| crystal | space group | method | result |
|---|---|---|---|
| Sc2CoGaSe | P4/nmm, No. 129 | DFT-r2SCAN | log moment slope with log volume 3.13; hydrostatic bulk modulus 87.5 GPa |
| BaAg6In12 | R-3m, No. 166 | DFT-r2SCAN | electrons per atom (filled shells, In 5p) 2.1; band centre from the Fermi level (filled shells, In 5p) -3.28 eV |
| Pd5ZnIn4 | P4/mmm, No. 123 | DFT-r2SCAN | nearest neighbours (Pd–Zn) 2.68 Å; nearest neighbours (Pd–In) 2.81 Å |
| Sr2PdAuIn4 | Amm2, No. 38 | DFT-r2SCAN | interband ε2 (0.5 eV) 43; interband ε2 (0.75 eV) 41; interband ε2 (1 eV) 33; interband ε2 (1.25 eV) 27; interband ε2 (1.5 eV) 21; interband ε2 (2 eV) 17 |
| Mn2Au8In | C2/m, No. 12 | DFT-r2SCAN | volume 17.5 Å³/atom |
| Ni20Al3B6 | Fm-3m | DFT-r2SCAN | interband ε2 (0.5 eV) 73; interband ε2 (0.75 eV) 92; interband ε2 (1 eV) 50; interband ε2 (1.25 eV) 33; interband ε2 (1.5 eV) 25; interband ε2 (2 eV) 18 |
| C24H22O12P4Rb2 | P-1, No. 2 | DFT-HSE06 | calculated band gap 3.89 eV |
| InPuVCl6 | P-31c, No. 163 | r²SCAN+U+rVV10 | hole mass (along c) 44 m_e |